formula & case & functional & remark & energy released on binding a free H atom, with the defect in charge state +2 both before and after [eV] & Eb(H) at EF = EV of a-HfO2 (vs. free H atom, Eb > 0 means bound) [eV] & dissociation energy for release of a free H atom, EF at midgap of a-HfO2 [eV] \\
\hline
oxygen-vacancy–hydrogen complex near the interface of an amorphous HfO2 film on amorphous Al2O3 & 0.9 Å into the amorphous HfO2 from interface 1 & DFT-r2SCAN & one site in one model; the defect moves or rebonds away from this site; a lower structure may be missing; the passivant doesn't stay bonded at the defect; includes a wider rearrangement of the stack; not checked against measurements & 0.40 & 4.58 & 2.36 \\